{"formula": "Na2Te2O5 (sodium ditellurite)", "sg": "C2/c", "case": "antisite Na on the Te sublattice (Na_Te), site 8f at 0.06 0.5 0.18", "xc": "r2SCAN with HSE06 band edges", "remark": "further charges may be stable", "unpaired electrons (charge +1)": 0.00, "unpaired electrons (charge -1)": 0.00, "unpaired electrons (charge -2)": 1, "unpaired electrons (charge -3)": 0.00}
{"formula": "CsBaB3O6", "sg": "P321", "case": "B vacancy defect (Vac_B), site 6g at 0.2 0.58 0.71", "xc": "r2SCAN with HSE06 band edges", "unpaired electrons (charge +1)": 0.00, "unpaired electrons (charge 0)": 1, "unpaired electrons (charge -1)": 0.00, "unpaired electrons (charge -2)": 1, "unpaired electrons (charge -3)": 0.00}
{"formula": "BiSb3O9", "sg": "P21/m", "case": "Sn on Bi's site", "xc": "r2SCAN with HSE06 band edges", "unpaired electrons (charge +1)": 0.00, "unpaired electrons (charge 0)": 1, "unpaired electrons (charge -1)": 0.00}
{"formula": "ZnBeGe2N4", "sg": "I-4", "case": "Zn-site Mn (Mn_Zn)", "xc": "r2SCAN with HSE06 band edges", "unpaired electrons (charge +3)": 2, "unpaired electrons (charge +2)": 3, "unpaired electrons (charge +1)": 4, "unpaired electrons (charge 0)": 5}
{"formula": "Ga4GeSb2Te", "sg": "I-42m", "case": "Sb vacancy", "xc": "r2SCAN+rVV10 with HSE06 band edges", "remark": "further charges may be stable", "unpaired electrons (charge +1)": 0.00, "unpaired electrons (charge -1)": 0.00, "unpaired electrons (charge -2)": 1, "unpaired electrons (charge -3)": 0.00}
{"formula": "ordered CdSn0.5Si0.5P2", "sg": "I-4", "case": "P vacancy defect (Vac_P)", "xc": "r2SCAN with HSE06 band edges", "unpaired electrons (charge +1)": 0.00, "unpaired electrons (charge 0)": 1, "unpaired electrons (charge -1)": 0.00}
{"formula": "defect zinc-blende Si3P4", "case": "P-site C (C_P)", "xc": "r2SCAN with HSE06 band edges", "unpaired electrons (charge 0)": 1, "unpaired electrons (charge -1)": 0.00}
{"formula": "ordered MgTe0.5Se0.5", "sg": "Cm", "case": "Mg vacancy defect (Vac_Mg), site 2a at 0.23 0 0.74", "xc": "r2SCAN+rVV10 with HSE06 band edges", "unpaired electrons (charge -1)": 1, "unpaired electrons (charge -2)": 0.00}
{"formula": "SrCaZnP2", "sg": "Cmc21", "case": "P vacancy defect (Vac_P), site 4a at 0 0.42 0.8", "xc": "r2SCAN with HSE06 band edges", "remark": "further charges may be stable", "unpaired electrons (charge +2)": 1, "unpaired electrons (charge +1)": 0.00}
{"formula": "Tl3Cu3Ta2S8", "sg": "C2", "case": "Ta-site W (W_Ta)", "xc": "r2SCAN+rVV10 with HSE06 band edges", "unpaired electrons (charge +1)": 0.00, "unpaired electrons (charge 0)": 1, "unpaired electrons (charge -1)": 2}
{"formula": "PdSeO3 (palladium(II) selenite)", "sg": "P21/m", "case": "O-site Cl (Cl_O), site 4f at 0.3 0.54 0.29", "xc": "r2SCAN+rVV10 with HSE06 band edges", "remark": "further charges may be stable", "unpaired electrons (charge +1)": 0.00, "unpaired electrons (charge 0)": 1}
{"formula": "KCu4AsS4", "sg": "P21", "case": "antisite Cu on the As sublattice (Cu_As)", "xc": "r2SCAN with HSE06 band edges", "unpaired electrons (charge -1)": 1, "unpaired electrons (charge -2)": 0.00, "unpaired electrons (charge -4)": 0.00}